Relaxed structures from a DFT study of interstitial O at the Sb core of the 30° Shockley partial in GaSb (F-43m)

They can include metastable forms and reference structures, such as a clean host or a free molecule. Learned potentials proposed many of the starting structures, and made any amorphous part.

The defect in the dipole's cell (Ga288OSb288), relaxed in r2SCAN:
577
Lattice="23.1983 -21.2788 1.0439 21.9976 21.2788 -0.9209 0 0 17.3492" pbc="T T T"
Sb 13.514 10.179 -0.391
Ga 16.041 11.053 -0.251
Ga 31.076 11.068 -0.312
Sb 18.606 6.639 -0.2
Sb 26.13 6.624 -0.165
Ga 21.118 7.513 -0.164
Ga 28.625 7.505 -0.223
Sb 21.088 10.168 -0.178
Sb 28.593 10.156 -0.227
Ga 23.595 11.048 -0.172
Sb 16.07 13.718 -0.221
Ga 26.096 14.59 -0.164
Sb 23.71 3.084 -0.077
Ga 18.676 3.986 -0.132
Ga 26.203 3.972 -0.106
Sb 23.595 13.704 -0.134
Ga 18.594 14.595 -0.145
Sb 26.124 17.246 -0.085
Sb 18.659 17.253 -0.057
Ga 21.182 18.153 -0.029
Sb 21.342 -0.452 0.077
Ga 16.463 0.441 0.072
Ga 23.831 0.432 0.054
Sb 14.014 -0.468 0.178
Ga 14.033 -3.136 0.314
Ga 29.065 -3.095 0.264
Sb 31.691 -7.503 0.431
Sb 34.227 -3.878 0.432
Ga 11.61 -6.82 0.505
Ga 34.209 -6.564 0.533
Sb 11.625 -4.205 0.514
Sb 9.08 -7.579 0.642
O 11.327 2.839 0.745
Ga 6.614 -3.128 0.774
Ga 36.774 -3.037 0.927
Sb 6.66 -0.45 0.934
Ga 4.221 0.48 1.044
Sb 44.597 -0.459 1.178
Ga 42.122 0.444 1.244
Sb 4.563 3.122 1.295
Ga 7.117 3.997 1.33
Sb 36.934 -0.392 1.404
Sb 7.17 6.655 1.462
Ga 37.315 4.055 1.62
Sb 37.353 6.693 1.657
Ga 9.707 7.499 1.681
Sb 34.831 3.219 1.823
Ga 32.361 7.564 1.797
Sb 32.341 10.203 1.826
Ga 12.254 11.097 1.751
Ga 14.966 3.998 1.949
Sb 14.812 6.648 1.854
Sb 29.887 6.635 1.936
Sb 17.314 10.181 1.932
Sb 10.389 -0.65 2.02
Ga 29.948 3.979 2.003
Sb 22.375 6.625 2.014
Ga 17.333 7.523 1.953
Ga 24.877 7.505 2.005
Sb 24.844 10.159 1.993
Ga 27.343 11.039 1.95
Ga 19.831 11.056 1.988
Sb 19.843 13.713 2.027
Sb 27.335 13.69 1.984
Ga 22.353 14.597 2.046
Sb 32.52 -0.436 2.131
Sb 19.942 3.09 2.067
Sb 27.464 3.088 2.065
Ga 22.444 3.972 2.077
Sb 22.404 17.254 2.134
Ga 24.911 18.152 2.111
Sb 25.133 -0.454 2.212
Ga 20.103 0.441 2.248
Ga 27.624 0.435 2.168
Ga 22.761 -17.267 2.343
Sb 17.619 -0.455 2.299
Sb 12.556 2.888 2.256
Sb 20.26 -18.169 2.379
Sb 22.83 -14.611 2.425
Ga 25.341 -13.725 2.433
Ga 22.83 -6.641 2.44
Sb 22.771 -3.988 2.373
Ga 17.756 -3.109 2.404
Ga 25.273 -3.105 2.375
Ga 12.822 0.279 2.411
Ga 17.847 -13.71 2.493
Sb 17.853 -11.062 2.521
Sb 25.366 -11.067 2.468
Ga 20.35 -10.178 2.472
Ga 27.881 -10.185 2.512
Sb 20.329 -7.525 2.458
Sb 27.875 -7.526 2.49
Ga 15.316 -6.665 2.539
Sb 15.274 -4.012 2.491
Sb 30.352 -3.978 2.476
Ga 32.862 -3.053 2.528
Ga 30.391 -6.638 2.572
Ga 10.342 -3.241 2.62
Sb 32.94 -11.099 2.683
Ga 12.849 -10.22 2.662
Sb 12.835 -7.578 2.696
Sb 35.476 -7.502 2.737
Ga 34.81 0.707 2.658
Ga 7.829 -6.711 2.828
Sb 7.85 -4.067 2.888
Ga 38.01 -6.654 2.98
Ga 8.121 0.457 2.995
Sb 38.065 -3.993 3.069
Ga 40.614 -3.128 3.165
Sb 3.052 -0.458 3.216
Ga 0.578 0.455 3.282
Sb 40.889 -0.473 3.397
Ga 38.422 0.393 3.501
Sb 8.441 3.077 3.489
Sb 38.536 3.085 3.731
Ga 36.11 7.559 3.845
Sb 10.993 6.59 3.896
Sb 13.518 10.18 3.948
Ga 33.624 4.171 3.983
Sb 33.589 6.778 3.978
Ga 13.519 7.5 4.007
Ga 31.093 11.051 4.022
Ga 10.966 3.911 4.061
Sb 18.599 6.629 4.141
Ga 28.635 7.516 4.11
Sb 28.598 10.166 4.108
Ga 16.041 11.062 4.089
Sb 16.06 13.728 4.122
Sb 16.18 3.081 4.186
Sb 31.208 3.091 4.156
Ga 18.69 3.973 4.23
Ga 26.205 3.97 4.228
Sb 26.141 6.624 4.17
Ga 21.111 7.509 4.175
Sb 21.088 10.166 4.159
Ga 23.596 11.05 4.166
Sb 23.606 13.707 4.201
Ga 18.585 14.597 4.199
Ga 26.11 14.595 4.171
Sb 26.161 17.255 4.247
Ga 31.277 0.41 4.31
Sb 23.715 3.087 4.256
Sb 18.64 17.254 4.294
Ga 21.159 18.151 4.316
Sb 21.399 -0.451 4.402
Sb 28.807 -0.455 4.392
Ga 23.883 0.437 4.375
Sb 23.995 -18.161 4.504
Ga 26.516 -17.261 4.515
Ga 21.512 -3.104 4.532
Ga 16.322 0.429 4.452
Ga 19.018 -17.273 4.567
Sb 19.081 -14.616 4.642
Sb 26.591 -14.604 4.605
Ga 21.58 -13.725 4.602
Sb 21.597 -11.067 4.637
Ga 24.103 -10.183 4.633
Sb 24.087 -7.527 4.617
Ga 19.077 -6.648 4.63
Ga 26.597 -6.649 4.643
Sb 19.022 -3.996 4.568
Sb 26.543 -3.994 4.566
Ga 29.049 -3.099 4.607
Ga 29.114 -13.722 4.668
Sb 29.153 -11.058 4.695
Ga 16.605 -10.184 4.701
Sb 16.584 -7.537 4.695
Ga 14.036 -3.209 4.698
Sb 13.861 -0.578 4.658
Sb 14.118 -11.086 4.796
Ga 31.679 -10.176 4.821
Sb 31.696 -7.499 4.766
Sb 34.246 -3.879 4.766
Ga 11.545 -6.657 4.852
Ga 34.218 -6.565 4.866
Sb 11.523 -3.988 4.867
Sb 9.072 -7.58 4.98
Ga 6.673 -3.141 5.102
Ga 36.816 -3.081 5.243
Sb 6.922 -0.474 5.209
Ga 34.899 0.7 5.171
Ga 4.42 0.455 5.332
Sb 44.51 -0.459 5.549
Ga 42.031 0.447 5.631
Sb 4.598 3.114 5.616
Sb 37.182 -0.463 5.687
Ga 7.144 3.983 5.657
Sb 7.188 6.648 5.79
Ga 37.34 4.061 5.914
Sb 37.362 6.697 5.99
Ga 9.716 7.512 6.022
Sb 34.872 3.199 6.072
Ga 12.255 11.101 6.088
Sb 14.803 6.62 6.207
Ga 32.353 7.573 6.182
Sb 32.339 10.208 6.187
Sb 12.338 3.018 6.256
Ga 14.862 3.955 6.309
Ga 29.939 3.984 6.303
Sb 22.379 6.626 6.35
Sb 29.88 6.638 6.275
Ga 17.325 7.508 6.294
Ga 24.88 7.504 6.337
Sb 17.31 10.169 6.267
Sb 24.843 10.156 6.33
Ga 19.828 11.047 6.325
Ga 27.341 11.032 6.29
Sb 27.327 13.682 6.329
Sb 32.748 -0.378 6.411
Sb 19.965 3.089 6.414
Sb 27.457 3.088 6.405
Ga 22.461 3.973 6.419
Sb 19.846 13.705 6.359
Ga 22.357 14.594 6.377
Ga 24.92 18.157 6.433
Sb 22.413 17.252 6.458
Sb 17.666 -0.462 6.583
Sb 25.098 -0.457 6.579
Ga 20.141 0.439 6.552
Ga 27.576 0.435 6.551
Sb 20.243 -18.166 6.721
Ga 22.751 -17.265 6.683
Sb 22.768 -3.989 6.716
Ga 17.767 -3.117 6.732
Ga 25.268 -3.107 6.715
Sb 22.823 -14.609 6.764
Ga 17.853 -13.706 6.824
Ga 25.333 -13.715 6.772
Sb 25.366 -11.058 6.805
Ga 20.35 -10.176 6.812
Sb 20.327 -7.524 6.803
Sb 27.885 -7.514 6.825
Ga 22.827 -6.642 6.781
Sb 15.3 -4.054 6.847
Sb 30.376 -3.955 6.806
Ga 32.891 -3.014 6.85
Ga 12.578 0.404 6.806
Sb 17.853 -11.058 6.862
Ga 27.883 -10.175 6.851
Ga 15.332 -6.698 6.883
Ga 30.404 -6.619 6.904
Sb 32.94 -11.089 7.019
Ga 12.849 -10.227 6.965
Sb 12.839 -7.587 6.964
Sb 35.472 -7.499 7.079
Ga 10.312 -3.265 7.148
Ga 7.821 -6.726 7.172
Ga 38.002 -6.649 7.332
Sb 7.82 -4.086 7.26
Sb 38.044 -3.985 7.436
Ga 40.588 -3.116 7.516
Sb 3.107 -0.451 7.473
Ga 7.942 0.481 7.497
Ga 0.63 0.456 7.557
Sb 10.291 -0.673 7.767
Sb 40.765 -0.453 7.793
Ga 38.279 0.483 7.939
Sb 8.391 3.096 7.862
Sb 38.504 3.142 8.08
Sb 10.981 6.584 8.231
Ga 36.108 7.563 8.181
Ga 10.969 3.897 8.304
Ga 33.641 4.007 8.295
Sb 33.625 6.664 8.304
Ga 13.506 7.503 8.342
Sb 13.515 10.181 8.284
Sb 28.593 10.155 8.448
Ga 16.042 11.054 8.424
Ga 31.076 11.065 8.362
Sb 16.181 3.083 8.506
Sb 31.175 3.12 8.482
Sb 18.608 6.637 8.478
Sb 26.131 6.624 8.51
Ga 21.119 7.513 8.512
Ga 28.626 7.504 8.452
Sb 21.088 10.167 8.498
Ga 23.595 11.047 8.503
Sb 16.07 13.718 8.453
Sb 23.594 13.703 8.541
Ga 18.594 14.595 8.529
Ga 26.094 14.588 8.51
Ga 31.406 0.477 8.554
Sb 23.717 3.084 8.6
Ga 18.682 3.984 8.554
Ga 26.208 3.972 8.57
Sb 26.121 17.243 8.588
Sb 18.658 17.253 8.617
Ga 21.18 18.152 8.644
Sb 28.914 -0.445 8.689
Ga 16.468 0.445 8.748
Ga 23.837 0.432 8.732
Sb 24.007 -18.16 8.828
Ga 26.528 -17.262 8.833
Sb 21.35 -0.454 8.759
Ga 19.01 -17.268 8.908
Sb 26.596 -14.605 8.931
Ga 21.576 -13.722 8.941
Sb 19.011 -3.993 8.914
Sb 26.554 -3.983 8.901
Ga 21.503 -3.105 8.875
Ga 29.065 -3.094 8.937
Sb 14.027 -0.489 8.864
Sb 19.075 -14.611 8.982
Ga 29.121 -13.73 8.996
Sb 21.6 -11.066 8.974
Sb 29.154 -11.063 9.028
Ga 16.597 -10.199 9.047
Ga 24.105 -10.178 8.97
Sb 24.095 -7.522 8.953
Ga 19.065 -6.647 8.972
Ga 26.605 -6.639 8.977
Ga 14.042 -3.154 9
Sb 14.095 -11.067 9.135
Sb 16.575 -7.551 9.051
Sb 31.689 -7.496 9.105
Sb 34.227 -3.875 9.106
Ga 31.675 -10.172 9.156
Ga 11.612 -6.83 9.182
Ga 34.209 -6.561 9.206
Sb 11.63 -4.217 9.195
Sb 9.08 -7.583 9.317
Ga 6.61 -3.131 9.446
Ga 36.774 -3.036 9.602
Sb 6.649 -0.452 9.604
Ga 4.212 0.481 9.714
Sb 44.595 -0.46 9.849
Ga 42.12 0.444 9.916
Sb 4.557 3.124 9.963
Ga 7.112 3.995 10.021
Sb 36.935 -0.391 10.079
Sb 7.172 6.657 10.137
Ga 37.315 4.054 10.295
Sb 37.353 6.692 10.332
Ga 9.708 7.511 10.356
Ga 12.253 11.101 10.423
Sb 12.36 3.038 10.498
Sb 34.831 3.219 10.499
Sb 14.811 6.636 10.534
Ga 32.361 7.564 10.473
Sb 32.342 10.203 10.502
Ga 14.865 3.976 10.624
Sb 29.888 6.635 10.611
Ga 17.33 7.517 10.63
Sb 17.311 10.176 10.607
Ga 27.342 11.037 10.625
Sb 10.364 -0.675 10.692
Sb 19.95 3.091 10.745
Sb 27.467 3.088 10.742
Ga 29.951 3.98 10.68
Sb 22.377 6.625 10.69
Ga 24.878 7.505 10.68
Sb 24.844 10.158 10.668
Ga 19.828 11.053 10.663
Sb 19.84 13.711 10.702
Sb 27.333 13.688 10.659
Ga 22.351 14.595 10.72
Sb 32.52 -0.435 10.806
Ga 27.627 0.435 10.845
Ga 22.451 3.972 10.754
Sb 22.401 17.252 10.807
Ga 24.907 18.15 10.783
Sb 25.137 -0.454 10.89
Ga 20.102 0.442 10.925
Sb 20.252 -18.168 11.047
Ga 22.75 -17.264 11.005
Sb 17.616 -0.452 10.978
Ga 12.734 0.433 10.971
Sb 22.827 -14.61 11.096
Ga 25.336 -13.72 11.103
Sb 25.364 -11.063 11.14
Ga 20.351 -10.179 11.148
Sb 20.332 -7.526 11.136
Ga 22.832 -6.642 11.116
Sb 22.775 -3.988 11.05
Ga 17.757 -3.105 11.079
Ga 25.276 -3.106 11.051
Ga 17.848 -13.714 11.17
Sb 17.855 -11.066 11.202
Ga 27.877 -10.178 11.182
Sb 27.874 -7.521 11.162
Ga 15.315 -6.664 11.222
Ga 30.39 -6.633 11.246
Sb 15.276 -4.01 11.178
Sb 30.352 -3.975 11.15
Ga 32.863 -3.052 11.203
Ga 12.85 -10.221 11.339
Ga 10.338 -3.264 11.301
Ga 34.811 0.707 11.334
Sb 32.937 -11.089 11.352
Sb 12.835 -7.579 11.376
Sb 35.476 -7.498 11.411
Ga 7.827 -6.715 11.502
Sb 7.842 -4.073 11.561
Ga 38.01 -6.653 11.655
Sb 38.065 -3.992 11.743
Ga 8.102 0.457 11.665
Ga 40.615 -3.127 11.84
Sb 3.047 -0.461 11.886
Ga 0.574 0.453 11.953
Sb 40.89 -0.473 12.072
Ga 38.424 0.393 12.176
Sb 8.412 3.078 12.176
Sb 38.537 3.084 12.405
Ga 36.111 7.559 12.521
Ga 10.984 3.893 12.553
Sb 10.985 6.583 12.553
Sb 13.515 10.183 12.621
Ga 33.627 4.171 12.66
Sb 33.59 6.778 12.654
Ga 13.507 7.505 12.671
Ga 31.095 11.056 12.697
Sb 16.157 3.089 12.834
Sb 31.21 3.091 12.832
Sb 18.6 6.631 12.815
Sb 26.143 6.626 12.845
Ga 21.112 7.51 12.85
Ga 28.636 7.518 12.786
Sb 21.088 10.166 12.833
Sb 28.599 10.169 12.783
Ga 23.595 11.049 12.84
Ga 16.038 11.063 12.763
Sb 16.06 13.729 12.796
Ga 26.108 14.594 12.846
Sb 23.718 3.087 12.932
Ga 18.67 3.975 12.89
Ga 26.208 3.971 12.904
Sb 23.604 13.707 12.876
Ga 18.584 14.597 12.874
Sb 26.155 17.253 12.921
Ga 31.279 0.41 12.986
Sb 18.64 17.255 12.969
Ga 21.16 18.151 12.991
Sb 21.398 -0.451 13.078
Sb 28.809 -0.454 13.068
Ga 16.291 0.444 13.113
Ga 23.883 0.437 13.051
Sb 23.972 -18.16 13.166
Ga 19.02 -17.275 13.241
Ga 26.481 -17.254 13.165
Sb 19.021 -3.994 13.244
Sb 26.545 -3.994 13.243
Ga 21.512 -3.103 13.208
Sb 19.083 -14.619 13.318
Sb 26.585 -14.599 13.273
Ga 21.581 -13.726 13.277
Ga 29.106 -13.708 13.332
Sb 21.599 -11.069 13.313
Ga 24.104 -10.183 13.308
Sb 24.089 -7.528 13.293
Ga 19.077 -6.646 13.305
Ga 26.598 -6.648 13.318
Ga 14.01 -3.118 13.337
Ga 29.051 -3.099 13.284
Sb 13.789 -0.468 13.26
Sb 29.149 -11.048 13.363
Ga 16.605 -10.183 13.379
Sb 16.584 -7.535 13.374
Sb 31.695 -7.494 13.439
Sb 34.247 -3.878 13.441
Sb 14.119 -11.087 13.473
Ga 31.675 -10.169 13.49
Ga 11.547 -6.646 13.529
Ga 34.218 -6.563 13.54
Sb 11.523 -3.975 13.549
Sb 9.074 -7.574 13.654
Ga 6.665 -3.146 13.775
Ga 34.901 0.7 13.847
Ga 36.817 -3.08 13.918
Sb 6.913 -0.482 13.88
Ga 4.413 0.45 14.001
Sb 44.512 -0.459 14.225
Ga 42.034 0.446 14.307
Sb 4.534 3.113 14.263
Ga 7.043 4.003 14.29
Sb 37.184 -0.463 14.362
Sb 7.174 6.661 14.449
Ga 37.344 4.059 14.59
Sb 34.874 3.198 14.748
Sb 37.363 6.696 14.666
Ga 9.711 7.514 14.68
Sb 12.313 3.05 14.78
Ga 12.251 11.1 14.761
Ga 14.834 3.965 14.946
Sb 14.798 6.628 14.87
Sb 29.881 6.64 14.95
Ga 32.354 7.576 14.857
Sb 17.309 10.172 14.94
Sb 32.34 10.212 14.861
Ga 29.939 3.985 14.978
Sb 22.379 6.626 15.024
Ga 17.321 7.511 14.965
Ga 24.88 7.504 15.012
Sb 24.843 10.157 15.004
Ga 19.827 11.048 14.999
Ga 27.342 11.035 14.964
Sb 19.846 13.706 15.034
Sb 27.329 13.686 15.003
Sb 32.75 -0.378 15.087
Sb 19.954 3.092 15.076
Sb 27.457 3.089 15.081
Ga 22.453 3.973 15.088
Ga 22.357 14.595 15.053
Sb 22.413 17.253 15.134
Ga 24.921 18.158 15.109
Sb 17.645 -0.455 15.243
Ga 20.125 0.442 15.219
Ga 27.576 0.435 15.226
Sb 25.098 -0.457 15.254
Sb 20.244 -18.168 15.397
Ga 22.75 -17.266 15.359
Sb 22.824 -14.61 15.439
Ga 25.333 -13.716 15.446
Sb 22.768 -3.989 15.391
Ga 17.758 -3.108 15.401
Ga 25.268 -3.108 15.391
Ga 17.855 -13.708 15.5
Sb 17.855 -11.059 15.537
Sb 25.368 -11.059 15.48
Ga 20.352 -10.177 15.487
Ga 27.883 -10.174 15.526
Sb 20.327 -7.525 15.477
Sb 27.886 -7.514 15.501
Ga 15.321 -6.664 15.544
Ga 22.828 -6.643 15.457
Sb 15.277 -4.011 15.491
Sb 30.377 -3.956 15.483
Ga 32.892 -3.014 15.525
Ga 12.554 0.469 15.473
Ga 12.85 -10.222 15.639
Sb 12.839 -7.582 15.638
Ga 30.406 -6.621 15.581
Sb 32.935 -11.09 15.683
Sb 35.471 -7.499 15.753
Ga 7.822 -6.719 15.847
Ga 10.306 -3.232 15.824
Sb 7.821 -4.079 15.934
Ga 38.001 -6.649 16.006
Sb 38.045 -3.986 16.111
Ga 40.589 -3.116 16.191
Sb 3.111 -0.451 16.152
Ga 0.633 0.455 16.235
Ga 7.93 0.484 16.162
Sb 10.293 -0.639 16.45
Sb 8.268 3.113 16.446
Sb 40.767 -0.453 16.469
Ga 38.28 0.483 16.615
Ga 10.808 3.929 16.723
Sb 38.509 3.141 16.758
Sb 10.966 6.595 16.889
Ga 36.109 7.564 16.855
Ga 33.641 4.008 16.97
Sb 33.625 6.665 16.978
Ga 13.497 7.502 17.003
Sb 16.175 3.079 17.144
Ga 31.406 0.477 17.228
Sb 31.176 3.12 17.157
Sb 28.914 -0.446 17.364
Sb 24.004 -18.162 17.508
Ga 26.524 -17.263 17.514
Ga 21.497 -3.103 17.546
Ga 19.016 -17.269 17.588
Sb 26.595 -14.606 17.606
Ga 21.578 -13.724 17.618
Sb 21.602 -11.067 17.65
Ga 24.107 -10.18 17.647
Sb 24.096 -7.524 17.629
Ga 19.062 -6.645 17.643
Sb 19.004 -3.99 17.582
Sb 26.555 -3.985 17.577
Sb 19.078 -14.612 17.658
Ga 29.119 -13.73 17.665
Sb 29.154 -11.064 17.704
Ga 16.594 -10.189 17.715
Sb 16.568 -7.538 17.71
Ga 26.606 -6.641 17.654
Sb 14.096 -11.066 17.808
Ga 31.679 -10.181 17.831
